Calculated properties

a single Ru adatom on Cu(111) with Ir in a quarter of its top layer; transition-state theory on PBEsol with r2SCAN+rVV10's prefactor (remark: not checked against measurements; the added element's arrangement is assumed; the prefactor is assumed, and may be tenfold off); rate per path of exchange with a surface atom (25 °C): 7.7e-05 s⁻¹; rate per path of exchange with a surface atom (100 °C): 0.15 s⁻¹; rate per path of exchange with a surface atom (250 °C): 870 s⁻¹; rate per path of exchange with a surface atom (400 °C): 100000 s⁻¹
single Ni adatom at an A-type step on Ni(111); transition-state theory on r2SCAN+rVV10 with RPBE's prefactor (remark: this method missed its lab check on barriers; only a scale, as the barrier is under 3 kT); rate per path of hopping on the terrace (250 °C): 1.3e+11 s⁻¹; rate per path of hopping on the terrace (400 °C): 2.4e+11 s⁻¹
cubic PtAl2 (Fm-3m), Pt_i; RPBE (remark: the same calculation in r2SCAN missed its lab check on diffusion in compounds); migration barrier: 2.35 eV; activation energy of diffusion, formation plus migration (stoichiometric crystal at 300 °C): 2.93 eV
polar orthorhombic (Pca21) Hf0.5Zr0.5O2 with Sc on 6.25% of the cation sites and F on 3.12% of the anion sites, stress-free, one quasi-random Hf15Zr15Sc2O62F2 cell, single domain, axis 1 the long one and 3 along the polarization as counted from fluorite; LDA (remark: not checked against measurements); elastic constant C44: 89 GPa; elastic constant C55: 95 GPa; elastic constant C66: 132 GPa
lanthanum-doped HfO2 in the polar Pca2_1 phase, La on 6.25% of cation sites with compensating V_O on 1.56% of O sites, (001) film, -3% biaxial strain, Hf30La2O63 SQS cell, single domain, axis 1 = long axis, axis 3 ∥ P (fluorite reference); LDA (remark: not checked against measurements); piezoelectric constant e31: -0.62 C/m²; piezoelectric constant e32: -1.54 C/m²; piezoelectric constant e15: 0.10 C/m²; piezoelectric constant e24: 0.78 C/m²
BuSH adsorbed on a free monolayer of MoS2, coverage 0.72 per nm², intact; r2SCAN+rVV10; net Bader charge on the adsorbate: 0.01 e; vacuum level shift on adsorption: 0.03 eV
bare Ru(0001), ordered monolayer of the phosphonic acid C2H7O3P (R-PO(OH)2 → RPO3H* + ½ H2, R = ethyl), 3.17 molecules per nm², 1 per cell; optB88-vdW on rev-vdW-DF2 geometries (remark: not checked against measurements); reaction energy per molecule (from the uncoated surface and the gas, negative if favourable): -2.25 eV
clean TiN (100) facet, reaction [C4H9S]* + Mo(PhEt)2 → [C4H9S]Mo(PhEt)* + PhEt (Mo(PhEt)2 = bis(ethylbenzene)molybdenum) at a full inhibitor layer of butanethiol (bound by BuSH → C4H9S* + ½ H2; 5.6 per nm²), less one molecule per cell,, supercell area 1.78 nm², p_gas = 10 Pa; transition-state theory on optB88-vdW//r2SCAN+rVV10 (remark: not checked against measurements; a product has no bond to the surface, and might desorb; a structure isn't fully relaxed; from a constrained structure, not a true saddle; its electronic state is in doubt; the reference layer relaxed to a lower form; with estimated vibrations); log10 of the net rate per site in s⁻¹, ignoring competing reactions (150 °C): -32.7; log10 of the net rate per site in s⁻¹, ignoring competing reactions (250 °C): -26.8; log10 of the net rate per site in s⁻¹, ignoring competing reactions (350 °C): -22.7